DFT results

LiNi2Cu9 (P-3m1, #164); HSE06 hybrid DFT; density of states within about 0.4 eV of the Fermi energy 0.256 states/eV per atom; G_VRH 45.74 GPa; Young's modulus (Voigt–Reuss–Hill average) 122.1 GPa; mixing energy relative to LiCu3 and NiCu3 in the Pm-3m structure -20.66 meV atom⁻¹; Poisson's ratio (Voigt–Reuss–Hill average) 0.334; longitudinal sound velocity vl (polycrystalline) 4.725 km/s
Ti3AgCu4 (Pmm2, #25), Ni(Ag) defect, 1-in-4 replacement; r2SCAN+rVV10; density of states within about 0.4 eV of the Fermi energy 0.756 states/eV per atom
Ag3Sn (I4/mmm, #139); BEEF-vdW; density of states within about 0.4 eV of the Fermi energy 0.297 states/eV per atom
MnAu2Al (P63/mmc, #194), neutral Al(Mn) defect, 32-atom simulation cell; HISS; density of states within about 0.4 eV of the Fermi energy 0.183 states/eV per atom; spin polarization near the Fermi level 10.89 %; total spin moment per cell 32.52 μB; maximum local spin moment 4.647 μB
L12 Ni3Sn (Pm-3m), V substituting for Sn, 1 in 8; GGA-PBEsol; density of states within about 0.4 eV of the Fermi energy 0.681 states/eV per atom
Ca2MgPd3Sb4 (P-4m2, #115), neutral V(Sb) defect (site 1 of 3), 30-atom simulation cell; r2SCAN meta-GGA; density of states within about 0.4 eV of the Fermi energy 0.360 states/eV per atom
AgCu19 (P-1), Ni substituting for Cu (site 9 of 10), 1 in 38; HSEsol; density of states within about 0.4 eV of the Fermi energy 0.229 states/eV per atom
MoNi9Al2 (P4/mmm, #123), Mn(Ni) defect (site 4 of 4), 11.1% Mn-doped; MVS; density of states within about 0.4 eV of the Fermi energy 0.699 states/eV per atom; spin polarization near the Fermi level -32.58 %; total spin moment per cell 2.692 μB; maximum local spin moment 3.056 μB
YRh2Sn (I4/mmm, #139); LDA (VWN); density of states within about 0.4 eV of the Fermi energy 0.490 states/eV per atom
BaRuIn3 (Pm-3m, #221), neutral V(In) defect, 40-atom simulation cell; GGA-PBEsol; density of states within about 0.4 eV of the Fermi energy 0.580 states/eV per atom
hcp Fe, As(Fe) defect, 1-in-36 replacement; GGA-PBEsol (remark: doubtful: it relaxed to a cell whose proportions differ from the given one's by over 8%); density of states within about 0.4 eV of the Fermi energy 1.213 states/eV per atom; spin polarization near the Fermi level 0.84 %; total spin moment per cell 4.212 μB; maximum local spin moment 1.019 μB
CsCl-type CoSi, Zn(Si) defect, 1-in-16 replacement; r2SCAN+rVV10; density of states within about 0.4 eV of the Fermi energy 0.263 states/eV per atom; spin polarization near the Fermi level -22.67 %; total spin moment per cell 14.1 μB; maximum local spin moment 0.952 μB
Ta2V3W (R-3m), neutral Ta vacancy, 24-atom cell; r2SCAN meta-GGA; density of states within about 0.4 eV of the Fermi energy 0.937 states/eV per atom
Nb6RhAu (Pm-3), neutral Au vacancy, 32-atom cell; GGA-PBEsol; density of states within about 0.4 eV of the Fermi energy 1.021 states/eV per atom
NbPt6Ga (P4/mmm, #123), neutral V(Pt) defect (next to 4 Ga and 8 Pt), 32-atom simulation cell; GGA-PBEsol; density of states within about 0.4 eV of the Fermi energy 0.458 states/eV per atom
BaPd3Ge (Imma, #74); mBEEF; density of states within about 0.4 eV of the Fermi energy 0.393 states/eV per atom